monoclinic HfO₂ (No. 14), substitutional Ti impurity at the Hf site complexed with a substitutional Lu impurity at the Hf site, charge -1, atom: Lu with 7 O at 2.14 to 2.33 Å, part of the defect
functional: r²SCAN
ground-state Bader charge of Lu: 2.21 e